[r2SCAN] In-Zn-O in the amorphous phase (In:Zn at. ratio 5:1), In atom (bonded to 5 O; to 6 O without the defect; 2.96 Å from the defect) at an O vacancy (charge +2; the missing O was bonded to 4 In; nearest metals In at 1.8 Å, In at 2.4 Å, In at 2.9 Å, In at 3.0 Å and Zn at 3.2 Å) (remark: not checked against measurements; a learned potential made the glass; without the cell's charged background, about 0.2 eV higher per unit of positive charge; with the core hole its sign may differ): In 1s XPS binding energy shift (initial-state approximation) referenced to the mean of all In sites in the defect-free film = 0.01 eV, initial-state indium 1s core-electron binding energy minus that of the same atom without the defect = 0.16 eV
[r2SCAN] In-Ga-O in the amorphous phase (In:Ga at. ratio 3:1), In atom (bonded to 6 O; to 7 O without the defect; 2.59 Å from the defect) at an O vacancy (charge +2; the missing O was bonded to 2 In and 2 Ga; nearest metals Ga at 2.0 Å, Ga at 2.1 Å, In at 2.6 Å, In at 2.7 Å and In at 3.6 Å) (remark: not checked against measurements; a learned potential made the glass; without the cell's charged background, about 0.2 eV higher per unit of positive charge; with the core hole its sign may differ): In 1s XPS binding energy shift (initial-state approximation) referenced to the mean of all In sites in the defect-free film = -0.37 eV, initial-state indium 1s core-electron binding energy minus that of the same atom without the defect = -0.05 eV